formula & space group & method & remark & maximum zone-center phonon frequency (no LO-TO splitting) [cm-1] \\
\hline
Na2ZnSnSTe3 & Cm & r²SCAN & without LO-TO splitting & 302 \\